Simulation summary

compound, system, method, remark, result
"t-Hf₀.₅Zr₀.₅O₂ (101) slab in vacuum (P42/nmc, 6 cation layers)", "indexed on a 3.6 × 3.6 × 5.2 Å cell, Hf and Zr in alternate planes, with 2 H2O taken up on each face, doped with 1 Si for Hf per 45 Å² cell, dopants in the second cation layer at the face with the higher vacuum level before doping", PBEsol on r2SCAN+rVV10 geometries, not checked against measurements, "ΔE_sol (reactant α-cristobalite, product m-HfO₂) 0.442 eV per Si"
a free-standing (111) film of 6 cation layers cut from monoclinic (P21/c) HfO2, "bare, doped with 1 Si for Hf per 49 Å² cell, dopants in the second cation layer", r2SCAN+rVV10, not checked against measurements, "ΔE_sol (reactant α-cristobalite, product m-HfO₂) 1.543 eV per Si; doping-induced shift of the dopant-side vacuum level relative to the far-side vacuum level -0.03 eV"